Computed values

1. MoAg intermetallic (space group Pm3̄m): EAM (force field) B0 218 GPa
2. iridium cobalt nickel germanide (IrCo₃Ni₄Ge₄) (space group P3m1): rMS-RPBEl (remark: doubtful: it includes the strain energy of another functional's geometry) formation energy -0.20 eV atom⁻¹
3. Zn4P6N12S (space group I-43m), -4.5% uniaxial strain along [111]: r2SCAN meta-GGA energy relative to the unstrained structure 19.42 meV/atom, applied uniaxial stress (σ > 0 for tension) -11.19 GPa
4. RhZn2Ga (space group P21/m), +1% biaxial strain in the (001) plane: r2SCAN meta-GGA maximum first-shell Zn–neighbour separation r_max 2.899 Å, relative change in the (001) interplanar spacing -0.710 %
5. titanium molybdenum cobalt silicide (Ti₃MoCo₂Si₃) (space group Amm2), -1% biaxial strain parallel to (001): MACE-MPA-0 (machine-learned potential) volume per atom 13.5 Å³ per atom
6. barium platinum palladium silicide (Ba₂PtPdSi₄) (space group Amm2): r2SCAN meta-GGA ρ 6.417 g/cm3, average nearest-neighbor distance 2.698 Å, lattice parameter a 6.902 Å, lattice parameter b 4.088 Å, lattice parameter c 12.63 Å, mean distance between the silicon site and the 8 closest atoms 2.806 Å
7. FeRhNi₄ intermetallic (space group Amm2), +2% biaxial strain parallel to (001): BEEF-vdW net magnetization 1.05 μB/atom
8. Ti2MnFeIr2Al2 (space group P-4m2): HSE12 (remark: doubtful: the cell isn't fully relaxed) density of states within about 0.2 eV of the Fermi energy 0.257 states/eV per atom, spin polarization near the Fermi level 20.72 %, maximum local spin moment 4.229 μB
9. V₁₅Co intermetallic (space group Cmmm): HSEsol density of states within about 0.4 eV of the Fermi energy 1.052 states/eV per atom
10. chromium sulfide (CrS) (space group P6₃/mmc), +1.2% biaxial strain parallel to (0001): HSE06 hybrid DFT net magnetization 0.00 μB/atom
11. HgAsP (space group R3m): DFT (PBEsol) formation energy 0.09 eV atom⁻¹
12. zirconium cadmium carbide (Zr₂CdC) (space group P6₃/mmc): DFT-LDA density of states within about 0.2 eV of the Fermi energy 0.718 states/eV per atom
13. CaLaInSn (space group Amm2): DFT (PBEsol) transverse elastic wave velocity in the polycrystal 2.132 km s⁻¹, elastic Debye temperature θD 226.2 K
14. RhCo₃ intermetallic (space group P6̄m2), keeping the FeCo₃ lattice: PBEsol+SOC density of states within about 0.2 eV of the Fermi energy 1.197 states/eV per atom, maximum local spin moment 1.588 μB, highest atom-resolved orbital moment mL in absolute value 0.066 μB
15. baddeleyite-type ScOF, +2% biaxial strain parallel to (001): HSE06 hybrid DFT calculated E_gap 6.14 eV
16. LiGe₂P₃ (space group Cm): PET-OMat-S (machine-learned potential) transverse elastic wave velocity in the polycrystal 2.677 km s⁻¹, elastic Debye temperature θD 324.0 K
17. AgCu₂Bi₄ intermetallic (space group R3̄m): DFT (PBEsol) volume per atom 23.9 Å³ per atom
18. copper iron silicide (CuFe₂Si) (space group Fm3̄m): BEEF-vdW wavenumber of the lowest-lying optical phonon at the Brillouin zone centre (negative if imaginary) 226.8 1/cm
19. Cd5SnS5Se (space group P3m1), on the lattice of Pb5SnS5Se: HSE12 calculated minimum direct band gap 1.446 eV
20. magnesium aluminum silicide (Mg₂AlSi₂) (space group Immm): r2SCAN meta-GGA B0 73 GPa
21. MnAl intermetallic (space group Pm3̄m): MN12-SX net magnetization 1.65 μB/atom
22. HfAuZn₄ intermetallic (space group P6/mmm), -2.4% [0001] uniaxial strain: r2SCAN meta-GGA density of states within about 0.2 eV of the Fermi energy 0.330 states/eV per atom, energy relative to the unstrained structure 5.586 meV/atom, applied uniaxial stress (σ > 0 for tension) -4.488 GPa
23. ScGeSbSe₄ (space group R3m): r2SCAN+rVV10 lattice parameter a 3.901 Å, lattice parameter c 39.97 Å, ρ 5.251 g/cm3, average nearest-neighbor distance 2.687 Å
24. FeB-type MnB: DFT-LDA density of states within about 0.4 eV of the Fermi energy 0.684 states/eV per atom